Simulation summary

Formula  Space group  Case  Theory  Remark  Result
bare Mo(110)  -  reaction GaMe3 → C3H8Ga* + H* (by C-H scission; GaMe3 = trimethylgallium) at a full inhibitor layer of butanethiol (bound by BuSH → C4H9S* + ½ H2; 5.9 per nm²), less one molecule per cell,, 1.54 nm² cell  r2SCAN+rVV10  -  Bader charge of the reacting Mo atom at the transition state 0.29 e; Bader charge of the reacting C atom at the transition state -0.67 e; Bader charge of the reacting H atom at the transition state -0.12 e
monoclinic HfZrO4  Pc  vacancy on the zirconium sublattice, polar orthorhombic, layer-by-layer Hf/Zr ordering on (001), defect charge -4  r2SCAN  such values missed their lab check, which had only other elements; the frozen core may make Hf's shifts 10 to 20% too large  initial-state Hf 4f binding-energy shift from the perfect crystal (one atom 3.3 Å from the defect's centre, the lower in value of 2 sorts there) -0.73 eV; initial-state Hf 4f binding-energy shift from the perfect crystal (one atom 3.3 Å from the defect's centre, the higher in value of 2 sorts there) -0.63 eV; initial-state Hf 4f binding-energy shift from the perfect crystal (one atom 3.4 Å from the defect's centre, the lower in value of 2 sorts there) -0.84 eV; initial-state Hf 4f binding-energy shift from the perfect crystal (one atom 3.4 Å from the defect's centre, the higher in value of 2 sorts there) -0.64 eV
cation-terminated In0.5Ga0.5As(001) capped with Al2O3  -  Al atom (bonded to 5 O at 1.79 to 1.91 Å; 5.5 Å into the amorphous Al2O3 from the interface) in a stack  HSE06 ΔSCF  atoms' shifts narrowly missed their lab check; one small model of the interface; the alloy is an ordered stand-in; the frozen core made Al's shifts 12% off in test molecules  core-level Al 2p binding-energy shift (relative to the mean line inside the amorphous Al2O3) -0.01 eV
Si28B24N54C8H10 model of amorphous SiBCN with 8 at.% hydrogen  -  reaction B-C + NH3 → B-NH2 + H-C of one molecule with one B-C bond, local environment of one bond selected as typical: 1.62 Å long, 2 N and 1 C on the attacked B, 3 B and 1 Si on the outgoing C, whose other bonds lie at 104°, 113° and 133° to it  rev-vdW-DF2 on r2SCAN+rVV10 geometries  the same calculation in r2SCAN+rVV10 missed its lab check on reaction energies; the glass is a bond-switching model; this glass's gap and easiest reactions may be those of defects  reaction energy (from the free gas and the empty glass, negative if favourable) -0.55 eV